SG4 run on LaGa2 (P6/mmm, No. 191), uniaxial strain ∥ [1-100]: -2% finished: density of electronic states g(E) within roughly 0.2 eV on either side of the Fermi level = 0.569 states/eV per atom, ⟨vF⟩ = 4.560 10⁵ m/s, E(ε) − E(0) = 4.729 meV atom⁻¹, stress along the uniaxial loading direction (positive for tension) = -3.174 GPa
hybrid DFT (HSE06) run on Cu4MnTe4 (I-42m, No. 121) finished: density of electronic states g(E) within roughly 0.2 eV on either side of the Fermi level = 0.386 states/eV per atom, degree of spin polarisation around EF = 27.27 %, highest spin magnetic moment among all atomic sites = 4.387 Bohr magnetons
DFT (LDA) run on Pd3InSn2 (P6/mmm, No. 191), at the lattice parameters of Ni3InSn2 finished: density of electronic states g(E) within roughly 0.2 eV on either side of the Fermi level = 0.267 states/eV per atom
DFT (LDA) run on 2H-niobium diselenide, uniaxial strain ∥ [11-20]: +2% finished: density of electronic states g(E) within roughly 0.2 eV on either side of the Fermi level = 0.937 states/eV per atom, E(ε) − E(0) = 3.056 meV atom⁻¹, stress along the uniaxial loading direction (positive for tension) = 2.356 GPa
DFT-PBEsol run on Y2Ni2Sn (Immm, No. 71), at the lattice parameters of Y2Ni2Al finished: density of electronic states g(E) within roughly 0.2 eV on either side of the Fermi level = 0.770 states/eV per atom
v2-sregTM run on ZrTaSe4 (P-3m1) finished: density of electronic states g(E) within roughly 0.2 eV on either side of the Fermi level = 0.433 states/eV per atom
DFT-PBEsol run on ZrTiIr6 (Fm-3m, No. 225), uniaxial strain ∥ [001]: -0.8% finished: density of electronic states g(E) within roughly 0.2 eV on either side of the Fermi level = 0.719 states/eV per atom, E(ε) − E(0) = 0.807 meV atom⁻¹, stress along the uniaxial loading direction (positive for tension) = -2.263 GPa
rVV10 run on ZrPt2Se3Te3 (P3m1, No. 156) finished: density of electronic states g(E) within roughly 0.2 eV on either side of the Fermi level = 0.284 states/eV per atom, Hill shear modulus = 26.54 GPa, Young's modulus (Voigt–Reuss–Hill average) = 66.77 GPa, C11 = 118.5 GPa, C12 = 35.45 GPa, C13 = 27.42 GPa
DFT-PBEsol run on YSc2InAs (P4/mmm, No. 123) finished: density of electronic states g(E) within roughly 0.2 eV on either side of the Fermi level = 0.500 states/eV per atom
hybrid DFT (HSE06) run on V8Re (I4/mmm, No. 139) finished: density of electronic states g(E) within roughly 0.2 eV on either side of the Fermi level = 0.947 states/eV per atom
hybrid DFT (HSE06) run on Fe6PtPdNi2 (P4mm, No. 99), -1.5% (001) biaxial strain finished: density of electronic states g(E) within roughly 0.2 eV on either side of the Fermi level = 0.360 states/eV per atom, degree of spin polarisation around EF = -41.48 %, highest spin magnetic moment among all atomic sites = 3.337 Bohr magnetons
DFT-PBEsol run on B2 TiRu (Pm-3m), -1.5% uniaxial strain along [111] finished: density of electronic states g(E) within roughly 0.2 eV on either side of the Fermi level = 0.253 states/eV per atom, ⟨vF⟩ = 7.376 10⁵ m/s, E(ε) − E(0) = 2.673 meV atom⁻¹, stress along the uniaxial loading direction (positive for tension) = -3.832 GPa